Simulation summary

We ran PET-OMat-S (machine-learned potential) on a Ti dopant on a Hf site in ordered Hf0.25Zr0.75N in Cmmm (1 in 4) and found that its ΔE_sub is 0.39 eV.
When ordered Mg0.75Cd0.125Zn0.125O in P4/mmm is calculated with PW91, the calculated largest spacing between adjacent energy levels near the Fermi level is 1.333 eV and the calculated HOMO-LUMO gap is 1.333 eV.